YAgPb (P-62m), r2SCAN structure
functional: r2SCAN + SOC + Boltzmann transport with a constant mean free path
remark: the same calculation in r2SCAN missed its lab check; so anisotropic that a polycrystal's value can lie far from the mean
ordinary weak-field Hall coefficient at 295 K (negative if electron-like) (field along a): -61.7 ×10⁻¹⁰ m³/C
ordinary weak-field Hall coefficient at 295 K (negative if electron-like) (field along c): 71.2 ×10⁻¹⁰ m³/C
ordinary weak-field Hall coefficient at 295 K (negative if electron-like) (averaged over directions): -17.4 ×10⁻¹⁰ m³/C

BaCuN (C2/c), r2SCAN structure, axes b < c < a
functional: r2SCAN + SOC + Boltzmann transport with a constant mean free path
remark: the same calculation in r2SCAN missed its lab check; its Fermi surface is small, so slight doping could change this greatly; it has a gap, or nearly one, in some functional, so may be no metal; so anisotropic that a polycrystal's value can lie far from the mean
ordinary weak-field Hall coefficient at 295 K (negative if electron-like) (averaged over directions): -440 ×10⁻¹⁰ m³/C